Simulation summary

| Crystal | Case | Theory | Remark | Result |
|---|---|---|---|---|
| amorphous 1:3:2 indium-gallium-zinc oxide | In atom (bonded to 6 O at 2.16 to 2.30 Å), pristine, quenched model 1 | r2SCAN meta-GGA | such values missed their lab check, which had only other elements; a learned potential made the glass | quadrupole coupling C_Q of ¹¹⁵In 122 MHz; field-gradient asymmetry η 0.24 |
| amorphous In<sub>2</sub>O<sub>3</sub> | In atom (bonded to 5 O; 2.65 Å from the defect) at interstitial H (charge +1; as a hydroxyl; nearest metals In at 2.6 Å, In at 2.6 Å, In at 2.7 Å, In at 3.1 Å and In at 3.3 Å) | HSE06 on r2SCAN geometries | such values missed their lab check, which had only other elements; a learned potential made the glass | quadrupole coupling C_Q of ¹¹⁵In -361 MHz |
| amorphous ternary oxide containing indium and zinc in a mole ratio of 1 to 5 | In atom (with a share of the trapped electrons; neighbours O at 2.19, 2.22, 2.26 and 2.26 Å; nearest metal Zn at 2.78 Å; 1.53 Å from the defect) at an O vacancy (charge 0; the missing O was bonded to 3 In and 2 Zn; nearest metals In at 1.5 Å, Zn at 2.2 Å, Zn at 2.3 Å, In at 2.6 Å and In at 2.6 Å) | LAK on r2SCAN geometries | such values missed their lab check, which had only other elements; a learned potential made the glass; the sign means little, as η is near 1 | quadrupole coupling C_Q of ¹¹⁵In -97 MHz; field-gradient asymmetry η 0.76 |
| amorphous 2:1:1 indium-gallium-zinc oxide | In atom (bonded to 5 O at 2.07 to 2.29 Å), pristine, quenched model 5 | HSE06 on r2SCAN geometries | such values missed their lab check, which had only other elements; a learned potential made the glass | quadrupole coupling C_Q of ¹¹⁵In -228 MHz |